DFT-HSE06 gives Ti2CS2 in I4/mmm (lattice parameters set to Hf2CS2 values) a calculated band gap of 0.0 eV.
SevenNet-0 (machine-learned potential) gives SiGe in Imm2 ((001) plane strained biaxially by +2%, remaining dimensions unchanged) a lowest optical phonon at the zone centre (negative if imaginary) of 71.37 cm⁻¹.
DFT-PBE predicts that HfO2 in P42/nmc (at 7.5 GPa) has a change in volume of -3.788 %.
PET-MAD-S 1.6 (machine-learned potential) predicts that a freestanding sheet of HfSSe (in-plane εxx = εyy = -1%) has an energy relative to the unstrained cell of 2.188 meV/atom and a mean in-plane stress, positive in tension of -0.898 N/m.
DFT-PBE gives TiNbRu2 in Pmma (-2% biaxial strain in the (001) plane) a density of states within about 0.2 eV of the Fermi level of 0.598 states/eV per atom, an energy relative to the unstrained cell of 14.82 meV/atom and a mean in-plane stress, positive in tension of -7.735 GPa.
GLLB-SC predicts that NaInTe2 in I4/mcm (at a pressure of 0.5 GPa) has a hole mass (harmonic mean over directions) of 0.539 m_e.
DFT-PBE gives TiMoRu2 in P4/mmm a volume of 15 Å³/atom.
DFT-PBE gives PbCdTe2 in P3m1 (at a pressure of 1.5 GPa) a mean electron mass of 0.29 m_e.
DFT-PBE predicts that Li2CdSiSe4 in I-4 has a hole mass (harmonic mean over directions) of 0.927 m_e.
DFT-r2SCAN gives La2FeAlO6 in C2/m a largest spin moment on one atom of 4.104 μB.
DFT-PBE gives RuPtGeSi in P21 ((010)-plane biaxial strain: -1.5%) a longest distance from Pt to its first shell of neighbours of 3.059 Å and a strain normal to the (010) plane of 1.945 %.
DFT-r2SCAN gives Ta5NbC3 in Cm ((100)-plane biaxial strain: -2%) a density of states within about 0.2 eV of the Fermi level of 0.221 states/eV per atom, an energy relative to the unstrained cell of 18.73 meV/atom and a mean in-plane stress, positive in tension of -11.35 GPa.
MACE-MPA-0 (machine-learned potential) predicts that AlIn3SbN3 in R3m has a shear modulus (Hill average) of 33.10 GPa, a Young's modulus (Hill average) of 89.61 GPa, an elastic constant C11 of 139.4 GPa, an elastic constant C12 of 80.70 GPa, an elastic constant C13 of 76.25 GPa and an elastic constant C33 of 178.0 GPa.
vdW-DF-C09 predicts that FeCoO2 in P3m1 (+1.5% strain applied along the [0001] axis) has a density of states within about 0.4 eV of the Fermi level of 1.088 states/eV per atom, a spin polarisation near the Fermi level of -68.56 % and a largest spin moment on one atom of 3.626 μB.
DFT-r2SCAN gives Cu2Cd5 in P63/mmc (+1.5% axial strain along [0001] at fixed cross-section) a density of states within about 0.4 eV of the Fermi level of 0.249 states/eV per atom.
DFT-PBE gives GeSi4C5 in R3m a mean electron mass of 0.33 m_e.
DFT (LDA) predicts that CoAlNi in P3m1 has a density of states within about 0.2 eV of the Fermi level of 1.153 states/eV per atom, a mean Fermi velocity of 2.094 10⁵ m/s, a spin polarisation near the Fermi level of -27.37 % and a largest spin moment on one atom of 0.792 μB.
optB88-vdW gives Hf3ZrO8 in Amm2 (+0.8% strain applied along the [100] axis) (remark: doubtful) a hole mass (harmonic mean over directions) of 1.230 m_e.
PW91 predicts that Ag5CuSn2 in Pmm2 has a density of states within about 0.2 eV of the Fermi level of 0.285 states/eV per atom, a shear modulus (Hill average) of 24.29 GPa, a Young's modulus (Hill average) of 66.50 GPa, a Poisson's ratio (Hill average) of 0.369, a longitudinal speed of sound in a polycrystal of 3.552 km/s and a transverse speed of sound in a polycrystal of 1.619 km/s.
r2SCAN0 gives YScInN3 in Imm2 a calculated smallest direct gap of 3.760 eV.
DFT-r2SCAN predicts that In5PS4Cl2 in Amm2 has a volume of 28 Å³/atom.
DFT-PBE gives Cs2SnCdI6 in P4/m ((100)-plane biaxial strain: +0.75%) a volume of 46 Å³/atom.
revPBE predicts that Al2B2N3Sb in Amm2 (at 8 GPa) has a density of states within about 0.2 eV of the Fermi level of 0.161 states/eV per atom.
Experiment gives TiO2 (I41/amd) a smallest direct gap of 3.5 eV (anatase). GW (G0W0 from PBE) predicts that anatase titania has a calculated smallest direct gap of 3.928 eV.